Computed values

DFT (r2SCAN) run on B3N2P (space group P3m1), (11-20) surface, 4.1 Å film finished: density of states within about 0.2 eV of the Fermi level = 0.125 states/eV per atom
DFT (LDA) run on CuInAl, (110) film, about 9 Å thick, with Ga for the outermost In (remark: doubtful) finished: density of states within about 0.2 eV of the Fermi level = 0.495 states/eV per atom
DFT (r2SCAN) run on magnesium plumbide(101̄0) surface (space group P3̄m1), 11.7 Å thick finished: density of states within about 0.2 eV of the Fermi level = 0.357 states/eV per atom
rVV10 run on Ge2Al2Se5 (space group P-3m1) (remark: doubtful) finished: density of states within about 0.2 eV of the Fermi level = 0.029 states/eV per atom
RPBE run on ZrC, (001) film, about 9 Å thick, with Nb for the outermost Zr finished: density of states within about 0.2 eV of the Fermi level = 0.210 states/eV per atom
DFT (PBEsol) run on MgAg₂Al(110) surface (space group Fm3̄m), 4.6 Å thick finished: density of states within about 0.2 eV of the Fermi level = 0.299 states/eV per atom
DFT (PBEsol) run on FeCo₂Ni(100) surface (space group I4̄m2), 3.5 Å thick finished: density of states within about 0.2 eV of the Fermi level = 1.315 states/eV per atom, spin polarisation near the Fermi level = -68.19 %, largest spin moment on one atom = 2.915 μB
DFT (LDA) run on BaFe₂S₄ (space group I4/m) finished: density of states within about 0.2 eV of the Fermi level = 0.595 states/eV per atom
DFT (LDA) run on IrNiSi₂(110) surface (space group Pmm2), 8.9 Å thick finished: density of states within about 0.2 eV of the Fermi level = 0.322 states/eV per atom
DFT (PBE) run on Co₂NiSi₆(112̄0) surface (space group P3̄m1), 3.8 Å thick finished: density of states within about 0.2 eV of the Fermi level = 0.518 states/eV per atom
DFT (r2SCAN) run on Fe2P-type Pt₂Ge finished: density of states within about 0.2 eV of the Fermi level = 0.210 states/eV per atom
vdW-DF-cx run on fcc titanium finished: density of states within about 0.2 eV of the Fermi level = 1.743 states/eV per atom, mean Fermi velocity = 3.367 10⁵ m/s